Calculations on substitutional W at the Al site of the Σ5 (310)[001] symmetric tilt grain boundary in CsCl-type IrAl (site of lowest segregation energy, one solute atom per 0.85 nm²) with r²SCAN yield a shortest W-Ir distance from the solute of 2.69 Å, a shortest W-Al distance from the solute of 2.79 Å, a Hirshfeld magnetic moment of the W solute of 0.00 μB and a Voronoi volume of the W solute of 16.0 Å³.